Simulation summary

CoK2F2Br2 in C2/m, No. 12, (001)-plane biaxial strain: -1% / optB88-vdW / net magnetic moment: 0.43 μB/atom
InMn2SbO6 in R3, No. 146, lattice fixed to that of Mg2InSbO6 / DFT-HSE06 / net magnetic moment: 1.00 μB/atom
sodium rhodium fluoride (NaRhF6) in R-3, No. 148 / WC / net magnetic moment: 0.25 μB/atom
FePtCu2 intermetallic in P4mm, No. 99 / DFT-HSE06 / net magnetic moment: 0.86 μB/atom
NiSiO3 in R-3, on the lattice of NiGeO3 / HSEsol / net magnetic moment: 0.40 μB/atom
barium vanadium nickel phosphide (BaVNiP2) in I-4m2, No. 119 / DFT-HSE06 / net magnetic moment: 0.21 μB/atom
sodium neodymium selenide (NaNdSe2) in R-3m, No. 166 / PBEsol+U / net magnetic moment: 0.75 μB/atom
FeVY2O2Se4 in C2/m, No. 12 / DFT-HSE06 / net magnetic moment: 0.30 μB/atom
Cd2Fe3Si in R-3m, +0.8% biaxial strain in the (0001) plane / WC / net magnetic moment: 1.03 μB/atom
D03 triiron silicide, -1.6% strain applied along the [001] axis / DFT-r2SCAN / net magnetic moment: 1.66 μB/atom; vs expt.: unstrained Fe3Si (D0_3, Fm-3m): saturation moment per atom 1.27 μB (6.5 K, bulk, prepared at 800 C)
TaFeAuAl intermetallic in F-43m, No. 216 / DFT-HSE06 (remark: not the ground state) / net magnetic moment: 0.44 μB/atom
Ag2FeSnS4 in Fmm2 / rev-vdW-DF2 / net magnetic moment: 0.00 μB/atom
chromium titanium arsenide (CrTiAs2) in P-3m1, No. 164, lattice fixed to that of CrHfAs2 / optPBE-vdW / net magnetic moment: 0.00 μB/atom
FeYB2O6 in R-3, No. 148 / DFT (LDA) (remark: not the ground state) / net magnetic moment: 0.50 μB/atom
vanadium tungsten sulfide (VWS4) in Amm2, No. 38 / rVV10 / net magnetic moment: 0.14 μB/atom
magnesium lutetium iridium oxide (MgLu2IrO6) in R-3, No. 148 / PBEsol+U / net magnetic moment: 0.09 μB/atom